DFT results

a 3-atom Cu nanocluster on OH- and H-functionalized Si(100)-(2×1) (one of each per dimer, all OH along one edge of the row) was studied in r²SCAN+rVV10 (remark: this method missed its lab check; reactions weren't searched for, so a lower one may exist), where its energy of a form that breaks surface bonds, relative to the lowest intact form equals -0.60 eV.